DFT results

Crystal & Case & Method & Remark & BE(W 4f7/2) relative to the Fermi edge with single-line experimental calibration [eV] & W 4f7/2 relative binding energy (substrate line set to zero) [eV] \\
\hline
bare W(110) & surface W atom (bonded to 10 W, and to C of the adsorbate; level with the adsorbate-free surface's top heavy atom) beside reacted SiMe2(NMe2)2 (split into C5H15N2Si (on W) and CH3 (on W)), coverage 0.88 per nm² & PBEsol ΔSCF on r2SCAN+rVV10 geometries & its lab check passed, but had no case like this; other products may be lower & 31.20 & -0.19 \\